DFT results

| Crystal | System | Functional | Remark | Result |
|---|---|---|---|---|
| added hydrogen atom in amorphous Ti₄₂C₁₇N₄₁ | in one cell, at the most stable site, with nearby atoms C 1.10, C 2.15, Ti 2.34 Å away | r2SCAN | a learned potential made the glass | H vib. freq. (lowest of 3, fixed host) 667 cm⁻¹; second-highest of the three vibrational frequencies of H in the frozen host 1258 cm⁻¹; H vibrational frequency (frozen host, highest of three modes) 2839 cm⁻¹ |
| atomic hydrogen incorporated interstitially just below the (100)-oriented Rh surface | the most weakly bound atom of an adsorbed layer of 10.4 H atoms/nm² (6 per cell), with the others left on the surface, most stable site up to 2.15 Å deep | rev-vdW-DF2 | - | frozen-host frequency of the lowest-lying of the three vibrational modes of the hydrogen atom 568 cm⁻¹; H vibrational frequency (second highest of three modes, frozen lattice) 624 cm⁻¹; H vibrational frequency (highest of three modes, frozen lattice) 627 cm⁻¹ |
| added hydrogen atom in amorphous Ru₇₂B₂₈ | in one cell, at the most stable site, with nearby atoms Ru 1.81, Ru 1.88, Ru 1.93, Ru 2.16 Å away | r2SCAN | a learned potential made the glass | H vib. freq. (lowest of 3, fixed host) 679 cm⁻¹; second-highest of the three vibrational frequencies of H in the frozen host 845 cm⁻¹; H vibrational frequency (frozen host, highest of three modes) 889 cm⁻¹ |